At the r2SCAN+U level, Ni3MnO4 [I4/mmm] (gap: HSE06, wavelength: 589, thickness: 500) shows a theoretical E_P at the smallest direct gap of 0.00 eV.
According to r2SCAN meta-GGA, the (100) face of YSc2Ge6SbTe12 [P-1] has a surface energy per unit area of 0.2 J/m².